crystal  symmetry  system  functional  result
PdPtZrY  F4̄3m  -  DFT-HSE06  electronic DOS in a window of about ±0.2 eV centered on the Fermi energy 0.625 states/eV per atom; mean Fermi velocity ⟨vF⟩ 5.116 10⁵ m/s
ZrAl2Ga  P4/mmm  -  DFT-PBEsol  electronic DOS in a window of about ±0.2 eV centered on the Fermi energy 0.449 states/eV per atom; mean Fermi velocity ⟨vF⟩ 7.241 10⁵ m/s; VRH shear modulus G 57.99 GPa; Young's modulus (Voigt–Reuss–Hill average) 147.2 GPa; elastic stiffness constant C11 177.6 GPa; elastic stiffness constant C12 83.45 GPa
dihafnium selenide  P6₃/mmc  -  DFT-r2SCAN  electronic DOS in a window of about ±0.2 eV centered on the Fermi energy 0.363 states/eV per atom
NiPtSi  P3m1  +1.2% [11̄00] uniaxial strain  DFT-PBEsol  electronic DOS in a window of about ±0.2 eV centered on the Fermi energy 0.411 states/eV per atom; intraband plasma frequency ωp (isotropic average) 5.349 eV; mean ρ0 × λ over crystal directions 10.88 10⁻¹⁶ Ω m²; E(ε) − E(0) 1.010 meV/atom; σ (uniaxial, tension positive) 2.079 GPa